Simulation summary

DFT-r2SCAN predicts that orthorhombic iron tetraboride has a principal plasma energy ratio ħω_p,mid/ħω_p,max of 0.94, an α_sol (flat surface) of 58 %, a visible light transmission (VLT) at 10 nm film thickness of 41 %, a negative of the ratio of the real to the imaginary part of the permittivity at 633 nm of 0.00, an optical reflectivity at a wavelength of 633 nm of 30 % and a reflectivity difference ΔR between polarisations at λ = 633 nm of 14 points.
DFT-r2SCAN gives TaCo2B3 [Pnma] a principal plasma energy ratio ħω_p,mid/ħω_p,max of 1, an α_sol (flat surface) of 43 %, a visible light transmission (VLT) at 10 nm film thickness of 22 %, a negative of the ratio of the real to the imaginary part of the permittivity at 633 nm of 0.00, an optical reflectivity at a wavelength of 633 nm of 54 % and a reflectivity difference ΔR between polarisations at λ = 633 nm of 6 points.
DFT-r2SCAN gives antiperovskite Nd3PbN [Pm-3m] a principal plasma energy ratio ħω_p,mid/ħω_p,max of 1, an α_sol (flat surface) of 49 %, a visible light transmission (VLT) at 10 nm film thickness of 33 %, a negative of the ratio of the real to the imaginary part of the permittivity at 633 nm of 0.00, an optical reflectivity at a wavelength of 633 nm of 47 % and a reflectivity difference ΔR between polarisations at λ = 633 nm of 0 points.
DFT-r2SCAN predicts that tetragonal Sr5Ge3 [I4/mcm] (remark: only rough, in a semimetal) has a principal plasma energy ratio ħω_p,mid/ħω_p,max of 1.
DFT-r2SCAN gives tetragonal Cu8Ge [I4/mmm] a principal plasma energy ratio ħω_p,mid/ħω_p,max of 0.91, an α_sol (flat surface) of 21 %, a visible light transmission (VLT) at 10 nm film thickness of 40 %, a negative of the ratio of the real to the imaginary part of the permittivity at 633 nm of 1.94, an optical reflectivity at a wavelength of 633 nm of 80 % and a reflectivity difference ΔR between polarisations at λ = 633 nm of 0 points.
DFT-r2SCAN predicts that HfMoAl [Cmcm] has a principal plasma energy ratio ħω_p,mid/ħω_p,max of 0.95, an α_sol (flat surface) of 39 %, a visible light transmission (VLT) at 200 nm film thickness of 0.00 %, a negative of the ratio of the real to the imaginary part of the permittivity at 555 nm of 0.16, an optical reflectivity at a wavelength of 555 nm of 57 % and a reflectivity difference ΔR between polarisations at λ = 555 nm of 12 points.
r2SCAN+rVV10 predicts that NdFe2Al [Pmma] has a principal plasma energy ratio ħω_p,mid/ħω_p,max of 0.98, an α_sol (flat surface) of 42 %, a visible light transmission (VLT) at 10 nm film thickness of 24 %, a negative of the ratio of the real to the imaginary part of the permittivity at 1550 nm of 0.15, an optical reflectivity at a wavelength of 1550 nm of 70 % and a reflectivity difference ΔR between polarisations at λ = 1550 nm of 7 points.
r2SCAN+rVV10 predicts that tetragonal In5Bi3 [I4/mcm] has a principal plasma energy ratio ħω_p,mid/ħω_p,max of 1, an α_sol (flat surface) of 18 %, a visible light transmission (VLT) at 10 nm film thickness of 13 %, a negative of the ratio of the real to the imaginary part of the permittivity at 1550 nm of 0.32, an optical reflectivity at a wavelength of 1550 nm of 82 % and a reflectivity difference ΔR between polarisations at λ = 1550 nm of 6 points.
DFT-r2SCAN gives tetragonal V5Ge3 [I4/mcm] a principal plasma energy ratio ħω_p,mid/ħω_p,max of 1, an α_sol (flat surface) of 43 %, a visible light transmission (VLT) at 10 nm film thickness of 21 %, a negative of the ratio of the real to the imaginary part of the permittivity at 250 nm of 0.00, an optical reflectivity at a wavelength of 250 nm of 41 % and a reflectivity difference ΔR between polarisations at λ = 250 nm of 1 points.
DFT-r2SCAN gives cubic Tb4CoAg [F-43m] a principal plasma energy ratio ħω_p,mid/ħω_p,max of 1, an α_sol (flat surface) of 40 %, a visible light transmission (VLT) at 200 nm film thickness of 0.00 %, a negative of the ratio of the real to the imaginary part of the permittivity at 555 nm of 0.21, an optical reflectivity at a wavelength of 555 nm of 58 % and a reflectivity difference ΔR between polarisations at λ = 555 nm of 0 points.
DFT-r2SCAN gives TcZnSn4 [I4/mcm] a principal plasma energy ratio ħω_p,mid/ħω_p,max of 0.55, an α_sol (flat surface) of 48 %, a visible light transmission (VLT) at 200 nm film thickness of 0.00 %, a negative of the ratio of the real to the imaginary part of the permittivity at 555 nm of 0.00, an optical reflectivity at a wavelength of 555 nm of 57 % and a reflectivity difference ΔR between polarisations at λ = 555 nm of 2 points.
DFT-r2SCAN predicts that tetragonal Rb2Mg5Ga3 [I4/mmm] has a principal plasma energy ratio ħω_p,mid/ħω_p,max of 1, an α_sol (flat surface) of 41 %, a visible light transmission (VLT) at 10 nm film thickness of 22 %, a negative of the ratio of the real to the imaginary part of the permittivity at 633 nm of 0.00, an optical reflectivity at a wavelength of 633 nm of 53 % and a reflectivity difference ΔR between polarisations at λ = 633 nm of 3 points.
DFT-r2SCAN gives hexagonal TbPt2Cu3 [P6/mmm] a principal plasma energy ratio ħω_p,mid/ħω_p,max of 0.71, an α_sol (flat surface) of 33 %, a visible light transmission (VLT) at 200 nm film thickness of 0.00 %, a negative of the ratio of the real to the imaginary part of the permittivity at 555 nm of 0.52, an optical reflectivity at a wavelength of 555 nm of 60 % and a reflectivity difference ΔR between polarisations at λ = 555 nm of 22 points.
DFT-r2SCAN predicts that orthorhombic HfNb3C4 [Cmmm] has a principal plasma energy ratio ħω_p,mid/ħω_p,max of 0.99, an α_sol (flat surface) of 43 %, a visible light transmission (VLT) at 10 nm film thickness of 45 %, a negative of the ratio of the real to the imaginary part of the permittivity at 633 nm of 0.09, an optical reflectivity at a wavelength of 633 nm of 43 % and a reflectivity difference ΔR between polarisations at λ = 633 nm of 4 points.
r2SCAN+rVV10 gives stannite Cu2HgSnTe4 (remark: only rough, in a semimetal) a principal plasma energy ratio ħω_p,mid/ħω_p,max of 1.
DFT-r2SCAN predicts that Ti2AlC MAX phase [P63/mmc] has a principal plasma energy ratio ħω_p,mid/ħω_p,max of 1, an α_sol (flat surface) of 49 %, a visible light transmission (VLT) at 200 nm film thickness of 0.00 %, a negative of the ratio of the real to the imaginary part of the permittivity at 555 nm of 0.00, an optical reflectivity at a wavelength of 555 nm of 44 % and a reflectivity difference ΔR between polarisations at λ = 555 nm of 5 points.
DFT-r2SCAN gives FeSi-type cobalt monosilicide (remark: only rough, in a semimetal) a principal plasma energy ratio ħω_p,mid/ħω_p,max of 1.
DFT-r2SCAN gives Ti8C3N4 [R-3m] a principal plasma energy ratio ħω_p,mid/ħω_p,max of 0.95, an α_sol (flat surface) of 46 %, a visible light transmission (VLT) at 10 nm film thickness of 33 %, a negative of the ratio of the real to the imaginary part of the permittivity at 633 nm of 0.13, an optical reflectivity at a wavelength of 633 nm of 53 % and a reflectivity difference ΔR between polarisations at λ = 633 nm of 0 points.
DFT-r2SCAN predicts that monoclinic AgAuTe4 [P2/c] (remark: only rough, in a semimetal) has a principal plasma energy ratio ħω_p,mid/ħω_p,max of 0.97.
DFT-r2SCAN predicts that tetragonal La2Cu2In [P4/mbm] has a principal plasma energy ratio ħω_p,mid/ħω_p,max of 0.77, an α_sol (flat surface) of 42 %, a visible light transmission (VLT) at 10 nm film thickness of 28 %, a negative of the ratio of the real to the imaginary part of the permittivity at 633 nm of 0.07, an optical reflectivity at a wavelength of 633 nm of 52 % and a reflectivity difference ΔR between polarisations at λ = 633 nm of 6 points.
DFT-r2SCAN predicts that orthorhombic Cu5As2 [Ibam] has a principal plasma energy ratio ħω_p,mid/ħω_p,max of 0.98, an α_sol (flat surface) of 45 %, a visible light transmission (VLT) at 10 nm film thickness of 22 %, a negative of the ratio of the real to the imaginary part of the permittivity at 633 nm of 0.00, an optical reflectivity at a wavelength of 633 nm of 44 % and a reflectivity difference ΔR between polarisations at λ = 633 nm of 9 points.
DFT-r2SCAN predicts that hexagonal Mo9Se11 [P63/m] has a principal plasma energy ratio ħω_p,mid/ħω_p,max of 1, an α_sol (flat surface) of 63 %, a visible light transmission (VLT) at 200 nm film thickness of 0.00 %, a negative of the ratio of the real to the imaginary part of the permittivity at 555 nm of 0.00, an optical reflectivity at a wavelength of 555 nm of 37 % and a reflectivity difference ΔR between polarisations at λ = 555 nm of 12 points.
DFT-r2SCAN gives La3RhSn [Pnma] a principal plasma energy ratio ħω_p,mid/ħω_p,max of 0.93, an α_sol (flat surface) of 47 %, a visible light transmission (VLT) at 10 nm film thickness of 28 %, a negative of the ratio of the real to the imaginary part of the permittivity at 800 nm of 0.00, an optical reflectivity at a wavelength of 800 nm of 55 % and a reflectivity difference ΔR between polarisations at λ = 800 nm of 7 points.
DFT-r2SCAN gives orthorhombic Hf3Ni2Si3 [Cmcm] a principal plasma energy ratio ħω_p,mid/ħω_p,max of 0.96, an α_sol (flat surface) of 49 %, a visible light transmission (VLT) at 10 nm film thickness of 26 %, a negative of the ratio of the real to the imaginary part of the permittivity at 633 nm of 0.00, an optical reflectivity at a wavelength of 633 nm of 48 % and a reflectivity difference ΔR between polarisations at λ = 633 nm of 7 points.